Calculated properties

Calculations on Sc3Sb2 [R-3m, no. 166] (in the Sc3Bi2 lattice) with DFT (r2SCAN) (remark: without LO-TO splitting) yield a highest optical phonon frequency at Γ of 268 cm⁻¹.